When a single Hf adatom at a B step (with a triangular microfacet) of Al(111) is calculated with r2SCAN+rVV10 (remark: the adatom is metastable, as it's lower once it enters or rearranges the surface), the distance to the nearest Al atom at the step's foot is 2.69 Å and the Hirshfeld local magnetic moment magnitude at the bottom of the step is 0.00 Bohr magnetons.